Calculated properties

Zr3Au2Zn4 [C2/m, #12]
functional: r2SCAN
enthalpy of formation: -0.45 eV/atom

Ti4AlN3 MAX phase
functional: LDA
enthalpy of formation: -1.84 eV/atom

CoPt4 [I4/m]
functional: r2SCAN
remark: doubtful: it includes the strain energy of another functional's geometry
enthalpy of formation: -0.07 eV/atom

thortveitite-type In2Si2O7
functional: MACE-MPA-0 (machine-learned potential)
enthalpy of formation: -2.41 eV/atom

ZrNbFe3Co [R3m]
functional: PET-OMat-S (machine-learned potential)
remark: not the ground state
enthalpy of formation: -0.21 eV/atom

Cu2HgSiSe2Te2 [Fmm2, #42]
functional: LDA
remark: doubtful: it includes the strain energy of another functional's geometry
enthalpy of formation: -0.08 eV/atom

RbNa2AsCl6 [R-3]
functional: AM05
remark: doubtful: it includes the strain energy of another functional's geometry
enthalpy of formation: -1.36 eV/atom

Ba2Pt2Ga2SnPbGe2 [C2]
functional: HSE06
enthalpy of formation: -0.69 eV/atom

Ta5Nb5C2N3 [P3m1]
functional: r²SCAN+SOC
enthalpy of formation: -0.83 eV/atom

Pd4AuSn [C2/m, #12]
functional: optPBE-vdW
remark: doubtful: it includes the strain energy of another functional's geometry
enthalpy of formation: -0.30 eV/atom

Sn4TeSe3 [Pm-3m, #221]
functional: mBEEF
enthalpy of formation: -0.26 eV/atom

HfTaNb [P3m1, #156]
functional: PET-OMAD-S (machine-learned potential)
enthalpy of formation: 0.06 eV/atom